Relaxed structures from a DFT study of these cases:
- a 2-atom Pt cluster on θ-TaN(0001), with a full layer of NH in the places of the next N
- a single Pt adatom on θ-TaN(0001), with a full layer of NH in the places of the next N
- a 3-atom Pt cluster on θ-TaN(0001), with a full layer of NH in the places of the next N
- a 4-atom Pt cluster on θ-TaN(0001), with a full layer of NH in the places of the next N
- a 5-atom Pt cluster on θ-TaN(0001), with a full layer of NH in the places of the next N
- a 6-atom Pt cluster on θ-TaN(0001), with a full layer of NH in the places of the next N

They can include metastable forms and reference structures, such as a clean host or a free molecule. Learned potentials proposed many of the starting structures, and made any amorphous part.

A slab (H12N48Pt6Ta48, net moment 0.2 μB), relaxed in r2SCAN+rVV10 with the first 36 atoms held:
114
Lattice="10.1499 0 0 -5.0749 8.79 0 0 0 29.4" pbc="T T F"
Ta 0 0 2
Ta 5.075 0 2
Ta 2.537 1.465 2
Ta 7.612 1.465 2
Ta 0 2.93 2
Ta 5.075 2.93 2
Ta -2.538 4.395 2
Ta 2.537 4.395 2
Ta 0 5.86 2
Ta 5.075 5.86 2
Ta -2.538 7.325 2
Ta 2.537 7.325 2
N 3.383 0 3.44
N 8.458 0 3.44
N 0.846 1.465 3.44
N 5.921 1.465 3.44
N -1.692 2.93 3.44
N 3.383 2.93 3.44
N 0.846 4.395 3.44
N 5.921 4.395 3.44
N -1.692 5.86 3.44
N 3.383 5.86 3.44
N -4.229 7.325 3.44
N 0.846 7.325 3.44
Ta 0 0 4.88
Ta 5.075 0 4.88
Ta 2.537 1.465 4.88
Ta 7.612 1.465 4.88
Ta 0 2.93 4.88
Ta 5.075 2.93 4.88
Ta -2.538 4.395 4.88
Ta 2.537 4.395 4.88
Ta 0 5.86 4.88
Ta 5.075 5.86 4.88
Ta -2.538 7.325 4.88
Ta 2.537 7.325 4.88
N 8.457 0 6.318
N 0.844 1.465 6.314
N 5.922 1.465 6.316
N 3.384 2.932 6.315
N 8.457 2.93 6.316
N 0.845 4.396 6.316
N 5.921 4.396 6.317
N -1.691 5.859 6.318
N 3.384 5.861 6.317
N 0.846 7.324 6.316
N 5.92 7.324 6.317
N -1.691 8.789 6.314
Ta 2.537 1.464 7.761
Ta 7.612 1.465 7.771
Ta -0.002 2.93 7.767
Ta 5.076 2.93 7.766
Ta -2.538 4.395 7.774
Ta 2.537 4.396 7.766
Ta 0 5.86 7.771
Ta 5.074 5.859 7.773
Ta -2.538 7.323 7.767
Ta 2.537 7.324 7.774
Ta 0.001 8.789 7.767
Ta 5.073 8.789 7.767
N 3.385 0.006 9.164
N 0.85 1.47 9.164
N 5.917 1.46 9.163
N -1.692 2.935 9.181
N 3.379 2.923 9.156
N 0.843 4.39 9.163
N 5.924 4.4 9.181
N -1.695 5.855 9.176
N 3.386 5.866 9.182
N 0.85 7.328 9.181
N 5.917 7.319 9.164
N 3.38 8.785 9.176
Ta 5.085 0.017 10.638
Ta 2.546 1.481 10.63
Ta 0.01 2.947 10.638
Ta 5.069 2.913 10.633
Ta 2.526 4.382 10.633
Ta -2.546 7.312 10.635
Ta 5.068 8.776 10.635
Ta 7.598 1.453 10.653
Ta -2.529 4.409 10.656
Ta -0.003 5.842 10.653
Ta 5.087 5.881 10.66
Ta 2.545 7.34 10.656
N 0.84 1.453 11.83
N 5.923 1.483 11.846
N 3.395 2.951 11.828
N 0.86 4.406 11.847
N -4.214 7.352 11.848
N -1.7 8.778 11.83
N 8.473 0.021 11.867
N 8.46 2.913 11.87
N 5.908 4.38 11.87
N 3.376 5.841 11.87
N -1.681 5.883 11.867
N 0.83 7.318 11.87
H 3.353 0.013 12.876
H 8.555 0.053 12.879
H 0.872 1.446 12.876
H 5.83 1.505 12.896
H -1.645 2.886 12.885
H 3.391 2.944 12.878
H 0.927 4.337 12.896
H 5.854 4.305 12.883
H 3.338 5.757 12.883
H -1.695 5.97 12.879
H 0.784 7.344 12.885
H -4.146 7.47 12.894
Pt 3.351 0.231 14.997
Pt 1.063 1.554 14.997
Pt 3.353 2.873 14.984
Pt -3.897 7.903 15.03
Pt 5.407 1.547 15.053
Pt 1.178 3.993 15.052

A slab (H12N48Pt6Ta48, net moment 2 μB), relaxed in RPBE with the first 36 atoms held:
114
Lattice="10.1499 0 0 -5.0749 8.79 0 0 0 29.4" pbc="T T F"
Ta 0 0 2
Ta 5.075 0 2
Ta 2.537 1.465 2
Ta 7.612 1.465 2
Ta 0 2.93 2
Ta 5.075 2.93 2
Ta -2.538 4.395 2
Ta 2.537 4.395 2
Ta 0 5.86 2
Ta 5.075 5.86 2
Ta -2.538 7.325 2
Ta 2.537 7.325 2
N 3.383 0 3.44
N 8.458 0 3.44
N 0.846 1.465 3.44
N 5.921 1.465 3.44
N -1.692 2.93 3.44
N 3.383 2.93 3.44
N 0.846 4.395 3.44
N 5.921 4.395 3.44
N -1.692 5.86 3.44
N 3.383 5.86 3.44
N -4.229 7.325 3.44
N 0.846 7.325 3.44
Ta 0 0 4.88
Ta 5.075 0 4.88
Ta 2.537 1.465 4.88
Ta 7.612 1.465 4.88
Ta 0 2.93 4.88
Ta 5.075 2.93 4.88
Ta -2.538 4.395 4.88
Ta 2.537 4.395 4.88
Ta 0 5.86 4.88
Ta 5.075 5.86 4.88
Ta -2.538 7.325 4.88
Ta 2.537 7.325 4.88
N 3.383 -0.001 6.335
N 8.457 0 6.336
N 0.845 1.465 6.335
N 5.921 1.465 6.336
N 3.383 2.931 6.335
N 8.457 2.93 6.336
N 0.846 4.395 6.336
N 5.921 4.396 6.336
N -1.692 5.859 6.336
N 3.384 5.861 6.336
N -4.229 7.325 6.336
N 0.846 7.324 6.336
Ta 5.075 -0.001 7.813
Ta 10.149 0 7.813
Ta 2.537 1.465 7.811
Ta 7.612 1.465 7.815
Ta -0.001 2.93 7.813
Ta 5.075 2.931 7.813
Ta -2.538 4.395 7.816
Ta 2.538 4.396 7.813
Ta 0 5.86 7.815
Ta 5.075 5.861 7.815
Ta -2.537 7.324 7.813
Ta 2.537 7.325 7.816
N 3.382 0.001 9.234
N 8.457 0.001 9.24
N 0.847 1.465 9.234
N 5.918 1.465 9.237
N 3.382 2.929 9.234
N 8.457 2.929 9.24
N 0.847 4.393 9.237
N 5.92 4.396 9.24
N -1.691 5.86 9.24
N 3.384 5.861 9.24
N -4.228 7.327 9.237
N 0.845 7.324 9.24
Ta 5.075 -0.001 10.724
Ta 10.149 0 10.723
Ta 2.537 1.465 10.72
Ta 7.604 1.465 10.732
Ta -0.001 2.93 10.723
Ta 5.075 2.931 10.723
Ta -2.538 4.395 10.73
Ta 2.538 4.396 10.724
Ta 0.004 5.853 10.732
Ta 5.079 5.867 10.732
Ta -2.537 7.324 10.723
Ta 2.537 7.325 10.73
N 3.384 -0.001 11.963
N 8.459 0.002 11.978
N 0.845 1.465 11.963
N 5.914 1.465 11.972
N -1.691 2.928 11.978
N 3.384 2.931 11.963
N 0.849 4.39 11.972
N 5.918 4.395 11.978
N -1.69 5.862 11.978
N 3.385 5.858 11.978
N -4.226 7.331 11.972
N 0.843 7.325 11.978
H 3.368 0.027 12.994
H 8.495 0.009 12.996
H 0.876 1.465 12.994
H 5.848 1.465 13.001
H -1.655 2.921 12.996
H 3.368 2.903 12.994
H 0.882 4.332 13.001
H 5.894 4.367 12.996
H 3.372 5.823 12.996
H -1.703 5.897 12.996
H -4.193 7.388 13.001
H 0.819 7.353 12.996
Pt 3.315 0.118 15.569
Pt 0.982 1.464 15.569
Pt 3.314 2.812 15.569
Pt 5.384 1.465 15.659
Pt 1.113 3.93 15.658
Pt -3.961 7.789 15.658

A slab (H12N48Pt6Ta48, net moment 5.7 μB), relaxed in r2SCAN+rVV10 with the first 36 atoms held:
114
Lattice="10.1499 0 0 -5.0749 8.79 0 0 0 29.4" pbc="T T F"
Ta 0 0 2
Ta 5.075 0 2
Ta 2.537 1.465 2
Ta 7.612 1.465 2
Ta 0 2.93 2
Ta 5.075 2.93 2
Ta -2.538 4.395 2
Ta 2.537 4.395 2
Ta 0 5.86 2
Ta 5.075 5.86 2
Ta -2.538 7.325 2
Ta 2.537 7.325 2
N 3.383 0 3.44
N 8.458 0 3.44
N 0.846 1.465 3.44
N 5.921 1.465 3.44
N -1.692 2.93 3.44
N 3.383 2.93 3.44
N 0.846 4.395 3.44
N 5.921 4.395 3.44
N -1.692 5.86 3.44
N 3.383 5.86 3.44
N -4.229 7.325 3.44
N 0.846 7.325 3.44
Ta 0 0 4.88
Ta 5.075 0 4.88
Ta 2.537 1.465 4.88
Ta 7.612 1.465 4.88
Ta 0 2.93 4.88
Ta 5.075 2.93 4.88
Ta -2.538 4.395 4.88
Ta 2.537 4.395 4.88
Ta 0 5.86 4.88
Ta 5.075 5.86 4.88
Ta -2.538 7.325 4.88
Ta 2.537 7.325 4.88
N 3.383 0 6.316
N 8.457 0.001 6.315
N 0.845 1.464 6.315
N 5.92 1.466 6.315
N -1.692 2.93 6.316
N 3.382 2.929 6.315
N 0.845 4.394 6.314
N 5.922 4.395 6.314
N -1.691 5.86 6.316
N 3.383 5.86 6.314
N -4.228 7.325 6.314
N 0.845 7.327 6.314
Ta 5.073 0.004 7.77
Ta 2.535 1.462 7.769
Ta 7.61 1.468 7.769
Ta -0.002 2.926 7.77
Ta 5.072 2.935 7.772
Ta -2.534 4.396 7.769
Ta 2.536 4.393 7.764
Ta 0.006 5.86 7.772
Ta 5.077 5.86 7.764
Ta -2.534 7.324 7.769
Ta 2.536 7.327 7.764
Ta 5.072 8.785 7.772
N 3.383 0 9.173
N 0.837 1.448 9.177
N 5.912 1.482 9.177
N -1.692 2.93 9.173
N 3.377 2.934 9.185
N 0.854 4.392 9.184
N 5.919 4.404 9.184
N -1.673 5.86 9.178
N 3.383 5.86 9.193
N 0.854 7.328 9.184
N 5.919 7.316 9.184
N 3.377 8.786 9.185
Ta 5.068 0.03 10.644
Ta 2.514 1.443 10.645
Ta 7.588 1.487 10.645
Ta -0.007 2.9 10.644
Ta 5.059 2.956 10.644
Ta -2.508 4.405 10.644
Ta 2.532 4.381 10.64
Ta 0.03 5.86 10.645
Ta 5.089 5.861 10.641
Ta -2.508 7.315 10.645
Ta 2.532 7.339 10.641
Ta 5.059 8.764 10.644
N 3.381 5.86 11.758
N 3.385 0 11.881
N 0.828 1.437 11.881
N 5.903 1.492 11.88
N -1.691 2.93 11.881
N -1.659 5.86 11.881
N 8.408 0.069 11.983
N 3.332 2.861 11.983
N 0.81 4.315 11.984
N 6.006 4.404 11.987
N -4.143 7.314 11.988
N 0.81 7.403 11.984
H 8.939 0.453 12.769
H 3.872 2.482 12.766
H 6.077 3.742 12.762
H 0.211 4.597 12.765
H 3.37 5.859 12.777
H 0.213 7.131 12.769
H -4.08 7.985 12.757
H 3.386 0 12.896
H 5.983 1.351 12.886
H 0.907 1.58 12.886
H -1.688 2.931 12.896
H -1.825 5.861 12.885
Pt 2.35 4.074 13.516
Pt 5.443 5.86 13.51
Pt 2.352 7.645 13.516
Pt 4.162 4.514 15.202
Pt 1.828 5.859 15.204
Pt 4.163 7.207 15.202

A slab (H12N48Pt6Ta48, net moment 1.9 μB), relaxed in RPBE with the first 36 atoms held:
114
Lattice="10.1499 0 0 -5.0749 8.79 0 0 0 29.4" pbc="T T F"
Ta 0 0 2
Ta 5.075 0 2
Ta 2.537 1.465 2
Ta 7.612 1.465 2
Ta 0 2.93 2
Ta 5.075 2.93 2
Ta -2.538 4.395 2
Ta 2.537 4.395 2
Ta 0 5.86 2
Ta 5.075 5.86 2
Ta -2.538 7.325 2
Ta 2.537 7.325 2
N 3.383 0 3.44
N 8.458 0 3.44
N 0.846 1.465 3.44
N 5.921 1.465 3.44
N -1.692 2.93 3.44
N 3.383 2.93 3.44
N 0.846 4.395 3.44
N 5.921 4.395 3.44
N -1.692 5.86 3.44
N 3.383 5.86 3.44
N -4.229 7.325 3.44
N 0.846 7.325 3.44
Ta 0 0 4.88
Ta 5.075 0 4.88
Ta 2.537 1.465 4.88
Ta 7.612 1.465 4.88
Ta 0 2.93 4.88
Ta 5.075 2.93 4.88
Ta -2.538 4.395 4.88
Ta 2.537 4.395 4.88
Ta 0 5.86 4.88
Ta 5.075 5.86 4.88
Ta -2.538 7.325 4.88
Ta 2.537 7.325 4.88
N 3.383 0 6.338
N 8.457 0.001 6.337
N 0.845 1.464 6.337
N 5.92 1.466 6.337
N -1.692 2.93 6.338
N 3.382 2.929 6.337
N 0.846 4.394 6.337
N 5.922 4.396 6.337
N -1.691 5.86 6.337
N 3.383 5.86 6.337
N -4.228 7.324 6.337
N 0.845 7.326 6.337
Ta 5.074 0.003 7.813
Ta 2.535 1.463 7.813
Ta 7.61 1.467 7.813
Ta -0.001 2.927 7.813
Ta 5.072 2.935 7.816
Ta -2.535 4.396 7.813
Ta 2.537 4.394 7.81
Ta 0.006 5.86 7.816
Ta 5.076 5.86 7.81
Ta -2.535 7.324 7.813
Ta 2.537 7.326 7.811
Ta 5.072 8.785 7.816
N 3.383 0 9.237
N 0.836 1.449 9.241
N 5.911 1.481 9.241
N -1.692 2.93 9.237
N -1.674 5.86 9.241
N 3.376 2.936 9.25
N 0.854 4.392 9.25
N 5.919 4.404 9.25
N 3.383 5.86 9.265
N 0.854 7.328 9.25
N 5.919 7.316 9.25
N 3.376 8.784 9.25
Ta 5.069 0.032 10.73
Ta 2.513 1.444 10.73
Ta 7.588 1.486 10.73
Ta -0.006 2.898 10.73
Ta 5.058 2.958 10.731
Ta -2.507 4.405 10.73
Ta 2.529 4.382 10.734
Ta 0.033 5.86 10.731
Ta 5.09 5.861 10.734
Ta -2.507 7.315 10.731
Ta 2.529 7.338 10.735
Ta 5.058 8.762 10.731
N 3.383 5.86 11.873
N 3.383 0 11.989
N 0.827 1.432 11.987
N 5.902 1.498 11.987
N -1.692 2.93 11.989
N -1.653 5.86 11.987
N 8.405 0.068 12.097
N 3.329 2.862 12.097
N 0.815 4.313 12.099
N 6.007 4.409 12.098
N -4.142 7.309 12.1
N 0.814 7.406 12.098
H 8.928 0.449 12.895
H 3.861 2.486 12.891
H 6.064 3.757 12.889
H 0.219 4.593 12.887
H 3.386 5.859 12.903
H 0.221 7.135 12.891
H -4.093 7.971 12.883
H 3.382 0 13.008
H 5.981 1.361 12.997
H 0.905 1.57 12.997
H -1.692 2.931 13.008
H -1.813 5.861 12.997
Pt 2.352 4.075 13.704
Pt 5.446 5.861 13.704
Pt 2.353 7.643 13.704
Pt 4.173 4.493 15.449
Pt 4.174 7.227 15.45
Pt 1.802 5.859 15.45
